Calculated properties

According to transition-state theory on optB88-vdW//r2SCAN+rVV10, the reaction Hf(NMe2)4 → Hf(NMe2)3* + NMe2* (Hf(NMe2)4 = tetrakis(dimethylamido)hafnium) on OH-terminated a-MoO3 (4.1 OH/nm²) as a model for molybdenum native oxide (supercell area 1.46 nm², p_gas = 10 Pa) (remark: r2SCAN+rVV10 missed its lab check on sticking probabilities; an electron probably moves on adsorption; from a constrained structure, not a true saddle; one patch of a glass that a learned potential made; with estimated vibrations) has a log10 of the forward rate constant from the adsorbed state (s⁻¹) at 250 °C of 4.2.

At the DFT (r2SCAN) level, an O atom (bonded to 3 Ga at 1.82 to 2.09 Å) in amorphous InGaZnO_x (In/Ga/Zn molar ratio 1/2/1) (pristine, quenched model 4) (remark: such values missed their lab check; a learned potential made the glass) shows a C_Q (e²qQ/h) of ¹⁷O of 5.79 MHz and an asymmetry parameter of the nuclear quadrupole interaction of 0.38.

At the ωB97M(2) with measured sublimation enthalpies and rev-vdW-DF2's formation energy of the solid level, the reaction 3 Ir(Me-amd)(CO)2(g) + 10 SiH3Cl(g) → Ir3Si5(s) + 3 CH3CHNCH3(g) + 5 SiCl2(g) + 3 HCN(g) + 6 CO(g) + 33/2 H2(g) (Me-amd: N,N'-dimethylacetamidinate) (remark: the same calculation in ωB97M-V missed its lab check) shows an enthalpy change of the reaction at 298 K of 9.63 eV.

At the ωB97M-V//ωB97X-D3(BJ) level, an intermediate of the gas-phase protolysis Ir(acac)(cod) + HI → Ir(cod)I + Hacac (singlet, whose only reacting bonds are the old Ir-O and the new Ir-I, off the path; Hacac: acetylacetone (enol), acac: acetylacetonate, cod: 1,5-cyclooctadiene) (remark: not checked against measurements) shows an enthalpy change from the free reactants at 298 K of -90.8 kJ mol⁻¹.

At the r2SCAN ΔSCF on r2SCAN+rVV10 geometries level, an O atom (bonded to C) of gaseous pivalic acid (tBuCOOH) (in the isolated-molecule limit) shows an O 1s BE (vs. E_vac, one-point calibration to experiment) of 537.84 eV, an O 1s BE shift from O with 2 bonded H neighbors in H2O vapor of -2.06 eV, an initial-state contribution to the O 1s core-level shift relative to O bonded to 2 H in gas-phase H2O of -0.38 eV and a screening contribution to the O 1s binding energy shift with respect to O bound to 2 H atoms in gaseous H2O of -1.68 eV.

At the ωB97M-V//ωB97X-D3(BJ) level, the gas-phase dissociation ZnMe(OiPr) → Zn(OiPr) + CH3 (remark: not checked against measurements) shows a D_0 of 3.25 eV.

At the harmonic transition-state theory on r2SCAN+rVV10//rev-vdW-DF2 level, the MoSi2(10-11) surface reaction SiCl3I* → SiCl2I* + Cl* (hexagonal crystal structure, Si-terminated slab) (remark: the same calculation in rev-vdW-DF2 missed its lab check on barriers; the surface itself rearranges) shows a log10 of the forward rate constant in s⁻¹ at 200 °C of 2.4, a log10 of the forward rate constant in s⁻¹ at 300 °C of 4.2, a log10 of the forward rate constant in s⁻¹ at 400 °C of 5.5, a log10 kb (s⁻¹ per site, unit coverages) at 300 °C of -6.5 and a log10 γ at 300 °C, γ = reaction probability per gas-surface collision of -8.1.

At the DFT (r2SCAN) level, an O atom (bonded to 2 In and 1 Ga; 2.67 Å from the defect) at interstitial H (charge -1; as H on metal; nearest metals In at 1.9 Å, In at 1.9 Å, Ga at 3.2 Å, Ga at 3.2 Å and Zn at 3.3 Å) in amorphous InGaZnO4 of low density (4.75 g/cm³) (remark: such values missed their lab check; a learned potential made the glass; usually not the lowest form at this charge; includes a lasting rearrangement of the glass) shows a C_Q (e²qQ/h) of ¹⁷O of 3.99 MHz and an asymmetry parameter of the nuclear quadrupole interaction of 0.41.

According to transition-state theory on r2SCAN+rVV10, the reaction MoO2Cl2 → MoO2Cl* + Cl* at a full inhibitor layer of HCOOH (bound by HCOOH → CHO2* + ½ H2; 5.6 per nm²) on bare TiN(100) slab (supercell area 1.78 nm², p_gas = 10 Pa) (remark: not checked against measurements; from a constrained structure, not a true saddle; the inhibitors move aside, over an unknown barrier; with estimated vibrations) has a log10 of the frequency factor for reaction of the adsorbed molecule in s⁻¹ at 400 °C of 10.5 and a log10 of the forward rate constant from the adsorbed state (s⁻¹) at 400 °C of -2.7.

According to hybrid DFT (HSE06), F_i in a-In-Ga-O (In:Ga = 1:5) (EF at the CBM, referenced to ½F2) (remark: a learned potential made the glass; not checked against measurements) has a σ of the defect formation energy E^f over all sampled sites for q = -1 of 0.25 eV.

At the PBEsol on HSE06 geometries level, P_Si in α-quartz silicon dioxide (charge 0, spin 1/2, about C2 symmetry, nucleus: O with 2 Si at 1.61 to 1.62 Å, 4.09 Å from the atom with the most spin, mean of 2 alike) (remark: this charge is never the stable one) shows an isotropic part of the ¹⁷O hyperfine tensor of -6.29 MHz, an anisotropic ¹⁷O hyperfine coupling constant b (A∥ = a + 2b) of -2.06 MHz, an electric quadrupole interaction constant eQV_zz/h of O-17 of -4.77 MHz and a local spin population from Voronoi analysis of 0.013 electrons.

According to DFT (PBEsol), polar orthorhombic (Pca21) HfO2 with Sr on 3.12% of the cation sites and compensating vacancies on 1.56% of the O sites ((001) film, 0% biaxial strain, one Hf31SrO63 SQS) (remark: not checked against measurements) has an a lattice parameter of 5.240 angstrom, a cell length b of 5.023 angstrom and a c-axis length of 5.065 angstrom.

According to r2SCAN+rVV10, the etch step (*NH)2(*O)Si(OH) + HF(g) → (*NH)2(*O)SiF + H2O(g) (HF replacing OH, with a neighbouring group of the surface as the proton's relay) on amorphous Si2N2O with 1.7 NH2, 3.4 OH and 3.4 NH per nm² (at the Si that starts bonded to O at 1.62, O at 1.66, N at 1.70 and N at 1.73 Å, whose 1.62 Å bond breaks, 1.18 nm² cell) (remark: its edge-sharing tetrahedra may be unusually reactive; one patch of a glass that a learned potential made; one site of one small amorphous model; the surface is metastable, as it has a lower form) has an E_HOMO of the reacted slab (E_vac = 0, any gas product removed) of -5.53 eV, an E_LUMO − E_vac of the slab (after the step, any gaseous product desorbed) of -1.09 eV and a post-reaction outward dipole of the simulation cell minus that of the pre-reaction surface (any gas-phase product excluded) of 0.03 e Å.

At the rev-vdW-DF2 level, Cu(vtms) adsorbed on Al-terminated θ-CuAl2(001) (vtms: vinyltrimethylsilane, SiC5H12) shows a net Bader charge of the adsorbate of -0.74 e, a change in work function due to adsorption of one adsorbate per 1.46 nm² of -0.25 eV and a highest harmonic wavenumber of the adsorbate of 3091 cm-1.

According to DFT (r2SCAN), Si on Ga's site next to interstitial H in β-Ga2O3 (C2/m) (charge 0, on the Ga site with 4 O at 1.84 to 1.87 Å) (remark: such values missed their lab check) has an O 1s BE(defective) − BE(pristine), initial state only, 2-atom mean for the lower-valued of 2 kinds of site at 1.8 Å from the defect centre of -0.05 eV, an initial-state O 1s core-level binding energy shift relative to the pristine crystal for an atom 1.8 Å from the defect center (higher value of 2 inequivalent site types at that distance) of 0.09 eV, an initial-state O 1s core-level shift ΔEB with respect to the perfect crystal for the atom at 2.5 Å from the defect centre of 0.16 eV, an initial-state O 1s core-level shift ΔEB with respect to the perfect crystal for the atom at 2.7 Å from the defect centre of -0.12 eV, an initial-state O 1s core-level binding-energy shift relative to the perfect crystal (single atom 2.8 Å from the defect center, lower value of the 2 inequivalent sites at that distance) of -0.23 eV and an initial-state O 1s core-level binding energy shift relative to the pristine crystal for an atom 2.8 Å from the defect center (higher value of 2 inequivalent site types at that distance) of -0.12 eV.

At the DFT (r2SCAN) level, polar orthorhombic (Pca21) HfO2 with Cd on 3.12% of the cation sites and compensating vacancies on 1.56% of the O sites (zero stress, single Hf31CdO63 SQS, homogeneous polarization switching via the tetragonal phase) (remark: not checked against measurements) shows an activation barrier for ferroelectric switching of 67.2 meV per formula unit, an energy difference between the reversed and initial states at fixed dopant positions of 12.0 meV per formula unit and a Ps along c (ΔP/2) of 48.3 μC/cm².

At the DFT (r2SCAN) level, an O atom (bonded to 2 Ga and 1 Zn; 2.46 Å from the defect) at interstitial H (charge -1; as H on metal; nearest metals Ga at 1.7 Å, Ga at 1.8 Å, Ga at 3.2 Å, Ga at 3.3 Å and Ga at 3.6 Å) in amorphous GaZnO_x (Ga/Zn = 2/1) (remark: not checked against measurements; a learned potential made the glass; usually not the lowest form at this charge; includes a lasting rearrangement of the glass; without the cell's charged background, about 0.2 eV higher per unit of positive charge; with the core hole its sign may differ) shows a ΔEB(O 1s, initial state) with respect to the pristine-film O average of -0.31 eV and an initial-state O 1s core-level binding energy shift relative to the same atom in the defect-free structure of -0.55 eV.

At the a collision-limit estimate on PBE0-D3(BJ) with Lindemann falloff level, the gas-phase reaction Al(CH3)2I → Al(CH3)I + CH3 (remark: not checked against measurements) shows a log10 of the upper-bound first-order rate constant (s⁻¹) at 300 °C under 100 Pa of N2 of -11.6.

At the optB88-vdW//rev-vdW-DF2 level, the reaction CH3CHNCH3* → CH3CNCH3* + H* on Ru/Si-terminated CsCl-type RuSi(110) (remark: not checked against measurements) shows a reaction energy relative to isolated adsorbed species, without coadsorbate interactions of 0.00 eV.

At the hybrid DFT (HSE06) level, Ru_Ge in diamond-cubic germanium (most stable configuration of each charge state) shows a ΔEf (q = 0) at a hydrostatic volume change ΔV/V0 = -1.5% of -32 meV, a ΔEf (q = 0) at a hydrostatic volume change ΔV/V0 = +1.5% of 32 meV, an E_f(ε) − E_f(0) for charge state q = 0, biaxial strain ε = -2% in the (001) plane, most favorable orientation of -69 meV, an E_f(ε) − E_f(0) for charge state q = 0, biaxial strain ε = +2% in the (001) plane, most favorable orientation of 45 meV, an E_form(ε = -1%) − E_form(ε = 0), uniaxial σ ∥ [110], q = 0, lowest-energy orientation of -15 meV and an E_form(ε = +1%) − E_form(ε = 0), uniaxial σ ∥ [110], q = 0, lowest-energy orientation of 12 meV.

According to r2SCAN+rVV10, hexafluorobutadiene adsorbed on Si(111), with one CH3 on each top Si atom (molecular adsorbate, areal density 0.87 nm⁻²) has a net Bader charge of the adsorbate of -0.03 e and a vacuum energy level shift on adsorption of -0.03 eV.

At the r2SCAN+rVV10 level, the reaction Hf(acac)3* + F* + Hacac(g) → Hf(acac)4* + HF(g) at a top Hf atom (originally bonded to 6 F) on HfF4(100) slab (1.52 nm² slab cell) (remark: not checked against measurements; a state may be metastable; crowded by its periodic images) shows a ligand-uptake reaction energy of 0.76 eV.

At the DFT-LDA level, wurtzite GaN with Zn on 16.7% of the cation sites and Ta on 8.33% of the cation sites (stress-free, one quasi-random Ga36Zn8Ta4N48 cell) (remark: the same calculation in r2SCAN+rVV10 missed its lab check) shows a high-frequency dielectric constant perpendicular to the c axis of 6.21 and a high-frequency dielectric constant parallel to the c axis of 6.45.

According to PBEsol on rescaled r2SCAN geometries, a free-standing [100] NW (diameter 0.6 nm) of tetragonal TaP (tantalum monophosphide) (I4_1md) (longitudinal transport at 300 K, one 6-atom Ta3P3 unit per period) (remark: not checked against measurements) has a conductance in the ballistic limit (Fermi energy shifted by -0.2 eV) of 5.00 G₀, a conductance in the ballistic limit (Fermi energy shifted by -0.1 eV) of 5.00 G₀, a conductance in the ballistic limit (Fermi energy shifted by +0.1 eV) of 4.99 G₀ and a conductance in the ballistic limit (Fermi energy shifted by +0.2 eV) of 4.78 G₀.

According to HSE06 on r2SCAN+rVV10 geometries, a freestanding HfO2 membrane with (001) faces and 6 cation layers, derived from the tetragonal P42/nmc polymorph (indices based on a 3.6 × 3.6 × 5.2 Å unit cell, +3% in-plane biaxial strain, no adsorbates, symmetry imposed) (remark: not checked against measurements) has an energy of the corresponding bulk at the same strain with respect to unstrained monoclinic (P21/c) bulk of 265.7 meV per cation.

At the LAK on r2SCAN geometries level, an O atom (bonded to 2 In and 2 Zn; 2.97 Å from the defect) at interstitial H (charge +1; as a hydroxyl; nearest metals Zn at 2.4 Å, Zn at 2.5 Å, Zn at 2.6 Å, In at 2.8 Å and In at 3.6 Å) in amorphous InGaZnO_x (In/Ga/Zn molar ratio 4/2/3) (remark: such values missed their lab check; a learned potential made the glass; includes a lasting rearrangement of the glass; the sign means little, as η is near 1) shows a C_Q (e²qQ/h) of ¹⁷O of 2.16 MHz.

According to LDA on rescaled PBEsol geometries, the (112) surface of NiSi2 (fluorite structure, unreconstructed, terrace ending in a whole Si-Ni-Si layer, vicinal to (111), lowest-energy edge termination in PBEsol at midway chemical potentials, whose least coordinated atom is Si with 5 neighbours, stoichiometric) (remark: not checked against measurements) has an E_surf of 1.59 J/m2.

At the ωB97M-V/C-PCM//B3LYP-D4 level, the aqueous reaction Si(OH)2(OSiH3)(CH(CH3)2) + HF → SiF(OH)2(CH(CH3)2) + SiH3(OH) (non-ionized species at 1 mol·L⁻¹ in pure water, solvent not modeled explicitly) (remark: checked against only a few measurements) shows a free energy of reaction ΔGr (T = 25 °C) of -28.6 kJ mol⁻¹.

At the r2SCAN+rVV10 level, the reaction Hf(NMe2)4 → C8H23HfN4* + H* (by C-H scission, on the surface's metal atoms; Hf(NMe2)4 = tetrakis(dimethylamido)hafnium) on (2×1)-O/W(110) with 1/2 ML of O at 3-fold sites (in-plane cell area 1.13 nm²) shows a C–H separation at the saddle point for the bond that breaks of 1.38 angstrom and a lower bound on the imaginary frequency of the transition state of 363 cm-1.

At the r2SCAN with HSE06 band edges level, Cr_B in zinc-blende boron monoarsenide (under the most favourable growth conditions for the dopant, Δμ_Cr = -0.83 eV and Δμ_B = -0.24 eV relative to the elemental phases) (remark: not checked against measurements) shows a ΔEf(q = +1) with the Fermi energy at the VBM of 2.91 eV, a ΔEf(q = 0) with the Fermi energy at the VBM of 3.55 eV, a ΔEf(q = -1) with the Fermi energy at the VBM of 5.47 eV, a ΔEf(q = -2) with the Fermi energy at the VBM of 7.16 eV and a defect formation enthalpy with the Fermi energy at midgap of 3.55 eV.

According to r2SCAN-D4//ωB97X-D3(BJ), gaseous AlMe2(nPr) (name: dimethyl(propyl)aluminium) (remark: not checked against measurements; the ion is at best metastable) has an electron affinity E(optimized neutral) − E(optimized anion) of 0.13 eV and a vertical photodetachment energy of the anion of 0.82 eV.

According to transition-state theory on rev-vdW-DF2//r2SCAN+rVV10 (no better than guessing on published processes), the initial uptake of tetrakis(dimethylamido)hafnium after the inhibitor (dimethylamino)trimethylsilane (100 Pa; a full layer wherever it stays) on disordered RuO2 layer on Ru(0001), with 3.8 OH per nm² (a model of ruthenium's native oxide) versus amorphous HfO2 with 6.7 OH per nm² (precursor at 10 Pa) (remark: this method missed its lab check on sticking probabilities; first steps on ideal surfaces, not a film's selectivity; one patch of a glass that a learned potential made; the limits are for a further step that takes 1 s or no time; this approach missed its lab check on selectivity; uptake on HfO2 is rough; uptake on oxidised Ru is rough) has a lower limit of the base-10 logarithm of the rate of uptake on oxidised Ru relative to that on HfO2 at 150 °C of -11.0, a lower limit of the base-10 logarithm of the rate of uptake on oxidised Ru relative to that on HfO2 at 250 °C of -8.5, an upper limit of the common logarithm of the ratio of the uptake rate on oxidized ruthenium to that on HfO2 at 150 °C of 2.0 and an upper limit of the common logarithm of the ratio of the uptake rate on oxidized ruthenium to that on HfO2 at 250 °C of 1.9.